DFT results

r2SCAN+rVV10 run on (0001)-oriented wurtzite Al0.67Sc0.33N between short-circuited titanium-terminated TiN(111) electrodes, 8 cation planes thick, ordered alloy with zigzag chains of the rarer cation, rock-salt TiN strained to fit the film, single domain, with Si in place of all the outermost cations at its top interface, polarized away from the top interface, at the interface that the polarization points toward (remark: not checked against measurements; the electrode is strained by up to 5.6%; an interface reacted) finished: density of atomic contacts across the interface between film-side Sc and electrode-side Ti = 25.3 per nm², shortest Sc(film)–Ti(electrode) distance = 2.77 Å, avg. contact length, film Sc to electrode Ti = 3.68 Å, density of atomic contacts across the interface between film-side Al and electrode-side Ti = 21.7 per nm², shortest Al(film)–Ti(electrode) distance = 3.00 Å, avg. contact length, film Al to electrode Ti = 3.02 Å